Calculated properties

Within r2SCAN+rVV10, cobalt(II) fluoride (100) [P4₂/mnm] on a tin dioxide (100) [P4₂/mnm] substrate is found to have an interfacial work of separation of 2.51 J/m^2, a closest atomic contact across the interface of 1.94 Å and an interface dipole of -0.157 eV. Within r2SCAN+rVV10, C2/m CuAl(10-1) on R-3c Al2O3(0001) (remark: this method failed a lab check: work of separation) is found to have an interfacial work of separation of 1.84 J/m^2. AlGaAs₂(112) [P-4m2] [zincblende (110)] on a boron phosphide (110) [F-43m] substrate was studied in r2SCAN+rVV10, where its interfacial work of separation equals 1.60 J/m^2, its closest atomic contact across the interface equals 2.07 Å and its interface dipole equals -1.00 eV. Within r2SCAN+rVV10, PtCoO₂(01-12) [R-3m] on a zirconia(110) [Fm-3m] substrate, lattice match 3 (remark: this method failed a lab check: work of separation) is found to have an interfacial work of separation of 1.50 J/m^2.